Within LDA, a sheet of NbTeSe is found to have a lattice parameter a of 3.497 Å, a nearest-neighbor distance averaged over all atoms of 2.627 Å and a distance between the outermost atomic planes of 3.464 Å.
Within PBEsol+D3(BJ), In3P2As [Cc] (remark: doubtful: the gap is so narrow that the bands may be inverted) is found to have a directionally averaged hole effective mass (harmonic mean) of 0.057 mₑ.